Calculated properties

According to LDA + Kubo-Greenwood on PBEsol geometries, rhenium atoms randomly occupying aluminum lattice sites in Al3Sc (Pm-3m, cubic) (4% of Al sites, equivalent to 2.9 per 100 total lattice sites, no thermal vibrations, isotropic average) has a residual (zero-temperature) resistivity of 72.4 μΩ cm and a residual resistivity per unit defect concentration of 25 μΩ cm per % of sites.
According to r2SCAN on HSE06 geometries, Pd_Al in sapphire (Al2O3) (charge -2, spin 1/2, about C1 symmetry, nucleus: O with 3 Al at 1.80 to 1.92 Å and 1 Pd at 2.30 Å, 2.3 Å from the atom with the most spin) (remark: in a test radical the isotropic part was over 25% off the all-electron value) has a ¹⁷O A_iso of -53.6 MHz and an anisotropic part b of the ¹⁷O hyperfine interaction (A∥ = a_iso + 2b) of -11.3 MHz.
At the LDA level, Pca2₁ Hf0.5Zr0.5O2 with an uncompensated oxygen-vacancy concentration of 3.12% of the O sublattice ((001) thin film under -2% biaxial strain, one quasirandom Hf16Zr16O62 supercell) (remark: not checked against measurements) shows an ε_r^S (static, mean) of 21.7, a low-frequency dielectric constant along the growth direction at constant strain of 22.5, an average high-frequency dielectric constant ε_∞ of 5.83, an ε_11^S (static, a = long axis) of 19.3, a static dielectric constant along b at fixed strain of 23.2 and an ε_c at fixed strain (static, polar axis) of 22.5.
At the r2SCAN+rVV10 level, the reaction O-GaEt2* + H2O2 → O-GaEt(OOH)* + C2H6 (co-reactant's ligand exchange; following O-H* + GaEt3 → O-GaEt2* + C2H6; the grafted Ga is bonded to one O and one OH of the surface) on α-cristobalite SiO2(101) with 4.9 single silanols per nm² (1.63 nm² cell) (remark: not checked against measurements) shows an energy of the separated products relative to the separated reactants of -0.93 eV, a reaction energy from separated reactants to separated products at the most favorable site found of -1.16 eV, a net energy change for adsorption plus surface reaction, starting from separated reactants and excluding product desorption of -0.99 eV and an E_des of the gas-phase product of 0.06 eV.
At the rev-vdW-DF2 level, c-CCCH2CH2CCH(O)CH2CH2/Ir(100) shows a total net Bader charge summed over the adsorbate atoms of -0.86 e, a Δφ on adsorption at 1.19 nm² per adsorbate of -1.17 eV and a highest-frequency harmonic mode of the adsorbate of 2992 cm⁻¹.
According to HISS, C on Ga's site with added H near the interface of Al2O3 on cation-terminated In0.5Ga0.5As(001) (depth 2.9 Å in In0.5Ga0.5As from interface 1, upper cation-terminated In0.5Ga0.5As(001)/Al2O3 interface) (remark: one site in one model; a metastable level in HSE06; includes a wider rearrangement of the stack; the same calculation in HSE06 missed its lab check) has a thermodynamic charge-state transition energy (-1/-2) from the valence band top of In0.5Ga0.5As of 0.82 eV.
At the transition-state theory on PBEsol with r2SCAN+rVV10's prefactor level, a single Cu adatom on Al(111) with 0.25 ML Pb substituted into the top layer (remark: not checked against measurements; the adatom is metastable, as it's lower once it enters or rearranges the surface; the added element's arrangement is assumed; the prefactor is assumed, and may be tenfold off) shows a per-path rate constant for adatom exchange with a surface atom at 25 °C of 3400 s⁻¹, a per-path rate constant for adatom exchange with a surface atom at 100 °C of 230000 s⁻¹, a per-path rate constant for adatom exchange with a surface atom at 250 °C of 2.7e+07 s⁻¹ and a per-path rate constant for adatom exchange with a surface atom at 400 °C of 3.9e+08 s⁻¹.
At the HSE06 on r2SCAN geometries level, an In atom (bonded to 5 O; to 6 O without the defect; 2.30 Å from the defect) at an O vacancy (charge +2; the missing O was bonded to 3 In and 1 Ga; nearest metals In at 2.3 Å, In at 2.3 Å, Ga at 2.5 Å, In at 2.9 Å and Ga at 3.6 Å) in amorphous In-Ga oxide (In:Ga = 1:2) (remark: such values missed their lab check, which had only other elements; a learned potential made the glass; includes a lasting rearrangement of the glass) shows a C_Q(¹¹⁵In) of 405 MHz.
According to HSE06, Na_Al in wurtzite AlN (using elemental reference phases for the atomic chemical potentials) (remark: not checked against measurements) has a defect formation energy at mid-gap of 5.56 eV, a stable charge state q at midgap E_F of -2 e, a formation energy (charge +1, Fermi level at VBM) of 7.10 eV, a formation energy (charge 0, Fermi level at VBM) of 8.00 eV, a formation energy (charge -1, Fermi level at VBM) of 9.34 eV and a formation energy (charge -2, Fermi level at VBM) of 11.16 eV.
According to RPBE on r2SCAN geometries, Nb migration by the vacancy mechanism in ScAl (Pm-3m) (on Al's site, paired with a vacancy of Al, rich limits set by the pure elements or spontaneous vacancies, ignoring other compounds) (remark: the same calculation in r2SCAN missed its lab check; the whole cell distorts, so it may depend on the cell's size; an upper bound; diffusion in real samples may be far faster) has a Q with thermal equilibrium vacancies (Sc-rich limit) of 3.08 eV and a Q with thermal equilibrium vacancies (Al-rich limit) of 3.95 eV.
At the DD-PBE0 on HSE06 geometries level, N_i–Ge_Ga in wurtzite GaN (P63mc, hexagonal) (charge +1, spin 1/2, about C1 symmetry, nucleus: N with 4 Ga at 1.93 to 1.96 Å, 2.82 Å from the atom with the most spin) shows a ¹⁴N isotropic hyperfine coupling constant of 8.20 MHz, a dipolar hyperfine coupling T of ¹⁴N (A∥ = A_iso + 2T) of 2.05 MHz, a quadrupolar coupling constant C_Q for nitrogen-14 of 0.46 MHz and a Voronoi atomic spin population ρ of 0.037 electrons.
According to rev-vdW-DF2, the band of the antisymmetric Hf-O stretch of O bonded to three Hf (mixed with the bend of OH bonded to three Hf; antisymmetric Hf-O stretch of OH bonded to two Hf; the 2nd highest in wavenumber of 3 such; one mode per cell) at the reacting site after the step O-H* + HfCl4 → O-HfCl3* + HCl on hydroxylated monoclinic HfO2(001) slab carrying 7.6 bridging OH groups per square nanometer (in-plane cell area of 1.1 nm²) (remark: the product may have lower forms) has a mean length of the bonds involved in the stretch of 2.048 Å.
According to HSE06 (partly with r2SCAN force constants) + T-matrix and Boltzmann transport, S_C in 3C-SiC (F-43m, cubic) (charge state +1, 1 unpaired electron, free-carrier scattering neglected, defect concentration 1 × 10²⁰ cm⁻³) (remark: the same calculation in r2SCAN missed its lab check on dopants that give free carriers; the defect's scattering is probably a little low; leaves out scattering by the defect's spin or reorientation) has a mean defect-induced phonon scattering rate at 2 THz of 0.082 ns⁻¹, a mean defect-induced phonon scattering rate at 3 THz of 0.48 ns⁻¹, a mean defect-induced phonon scattering rate at 4 THz of 2.0 ns⁻¹, a mean defect-induced phonon scattering rate at 6 THz of 39 ns⁻¹, a mean defect-induced phonon scattering rate at 8 THz of 150 ns⁻¹ and a mean defect-induced phonon scattering rate at 12 THz of 73 ns⁻¹.
According to r2SCAN+rVV10, RuO4 adsorbed on bare β-Si3N4(0001) (coverage 0.67 per nm², intact) (remark: not checked against measurements; not fully relaxed; the surface is metastable, as it has a lower form) has an E_slab+ads − E_slab − E_ads,free of -6.54 eV.
According to r2SCAN+rVV10, the etch step (*Ge)2(*GeCl)SiCl + Cl(g) → (*Ge)(*GeCl)SiCl2 + *Ge• (Cl• breaking the Si-Ge back bond, from the Si side; Ge in place of three of the site's Si neighbours) on Si(100)(2×1)-Cl, one Cl atop each dimer atom (surface area of 1.18 nm² per cell) (remark: a structure isn't fully relaxed; its electronic state is in doubt; the saddle covers only part of the step; the saddle may be that of another motion) has a zero-point correction to the activation barrier (from an intermediate) of -0.03 eV.
At the r2SCAN+rVV10 level, MoO2Cl2 adsorbed on GaAs(100)-(2×2), ending in As-S pairs (coverage 0.78 per nm², intact) shows an energy cost of deforming the surface to its adsorbed geometry of 0.19 eV, an adsorbate preparation energy of 0.81 eV, an interaction energy between the distorted adsorbate and distorted surface of -1.77 eV, a non-local dispersion part of the adsorption energy of -0.33 eV, a ΔZPVE upon adsorption of 0.01 eV and a largest harmonic wavenumber of the adsorbed species of 1006 cm⁻¹.
According to RPBE + transition-state theory with a kT/h prefactor, an O vacancy in the near-interface region of Al-doped HfO2/SiO2 on Si(001) (0.8 Å into the amorphous SiO2 from interface 2, the first interface of SiO2 with HfO2, total charge 0, reaction: Si-Si + a free H atom → Si• + H-Si, or a bridge of H) (remark: one path at one site in one model; may include a change elsewhere in the stack; not checked against measurements) has a zero-point-corrected log10 of the reverse reaction rate in s⁻¹ at 125 °C of 5.2 and a zero-point-corrected log10 of the reverse reaction rate in s⁻¹ at 400 °C of 8.6.
According to HSE06 on r2SCAN geometries, Ge-doped ZnO (P63mc, 6.25% of Zn sites substituted, 2.6×10²¹ cm⁻³) (periodic neutral dopants, r2SCAN lattice of the undoped material, dopant site symmetry m, SOC not included) (remark: not checked against measurements; the conduction band edge is ill-defined) has a conduction band edge shift ΔE_c on doping (lowest split level) of -1.845 eV, an unfolding weight of the lowest-energy CBM sublevel of 24 %, a doping-induced shift of the second-lowest level of the split conduction band edge of 0.825 eV and an unfolding weight of the second CBM sublevel in order of increasing energy of 64 %.
According to PBE0-D3(BJ)//ωB97X-D3(BJ), the reactant complex of the gas-phase protolysis Ti(NH2)I3 + NH3 → Ti(NH2)2I2 + HI (singlet) (remark: not checked against measurements) has a H(298 K) − ΣH(free reactants, 298 K) of -70.0 kJ mol⁻¹.
At the RPBE on r2SCAN geometries level, potassium diffusion via vacancies in RuSi (Pm-3m, cubic) (replacing silicon, with a silicon-site vacancy as its partner) (remark: the same calculation in r2SCAN missed its lab check; may not be converged with the cell's size) shows an activation energy of diffusion at a fixed vacancy concentration of 1.80 eV.
According to r2SCAN with HSE06 band edges, Pd_i in HfZrO4 (P-1, triclinic) (chemically ordered alloy) (remark: a lower state may be missing; a charge may not be stable; such peaks were too low in GaN) has a luminescence peak if a centre of charge +1 captures a hole radiatively of 1.82 eV.
At the r2SCAN molecular dynamics level, a PKA on the Al sublattice of AlSb (F-43m, cubic) (PKA bonded to 4 Sb, 144-atom supercell, T = 0 K, recoil about 3° off [110] and 38° from the direction to a bonded neighbor, impact parameter 0.2 Å with the Al atom 4.4 Å ahead) (remark: not checked against measurements) shows an E_stored (relaxed defects, E_PKA = 11.9 eV) of 2.57 eV and an E_stored (relaxed defects, E_PKA = 24.8 eV) of 4.79 eV.
At the ωB97M-V//r2SCAN+rVV10 with a CCSD(T) cluster correction level, the reaction H(g) + CH3* → CH4(g) (abstraction by a radical) at a surface C atom on diamond (111) face with all other surface sites capped by H atoms (next to an H-covered C atom, in-plane cell area 0.88 nm²) (remark: not checked against measurements) shows a ΔE_ads before reaction (negative if bound) of -0.02 eV, an overall reaction energy, from separated reactants to separated products of -0.94 eV, an E_rxn with the gaseous product still adsorbed, relative to the separated reactants of -1.10 eV and a desorption energy of the gas-phase product of 0.16 eV.
According to BEEF-vdW on rev-vdW-DF2 geometries, an ordered monolayer of the phosphonic acid C2H7O3P (R-PO(OH)2 → RPO3H* + ½ H2, R = ethyl) on clean Rh(111) (remark: not checked against measurements; a small difference, which magnifies errors) has a grafting energy per additional molecule between grafting densities of 3.22 and 4.02 nm⁻² (negative = favourable) of -1.0 eV and a grafting energy per additional molecule between grafting densities of 4.02 and 4.60 nm⁻² (negative = favourable) of 0.4 eV.